When Zr2Pd2Au in Cmcm is calculated with EAM (force field) (remark: without LO-TO splitting), the ω_max(Γ) is 187 cm^-1.